Formula, Case, Method, Remark, Stable charge state at the VBM of InAs [e], Equilibrium charge state with EF at the conduction band edge of InAs [e]
an As vacancy near the interface of HfO2 on In-terminated InAs(001), "8.1 Å into the InAs from interface 1, the upper cation-terminated (001) face of InAs against HfO2, at a site bonded to 4 In", TASK, one site in one model; shallow levels aren't counted, 1, -1